scalar-relativistic CCSD(T) gives an isolated As⁰–Rb⁰ atom pair (lowest electronic state found, relative to the separated-atom limit) (remark: not checked against measurements) a pair potential V(r) at r = 0.9 Å of 234.9 eV, a pair potential V(r) at r = 1 Å of 155.6 eV, a pair potential V(r) at r = 1.1 Å of 104.8 eV, a pair potential V(r) at r = 1.2 Å of 70.92 eV, a pair potential V(r) at r = 1.3 Å of 48.01 eV and a pair potential V(r) at r = 1.4 Å of 32.56 eV.
scalar-relativistic PBE0 predicts that an isolated Sc⁰–Nb⁰ atom pair (lowest electronic state found, relative to the separated-atom limit) (remark: not checked against measurements) has a pair potential V(r) at r = 1.2 Å of 45.69 eV, a pair potential V(r) at r = 1.3 Å of 27.73 eV, a pair potential V(r) at r = 1.4 Å of 16.08 eV, a pair potential V(r) at r = 1.5 Å of 8.641 eV, a pair potential V(r) at r = 1.6 Å of 4.057 eV and a pair potential V(r) at r = 1.8 Å of 0.008 eV.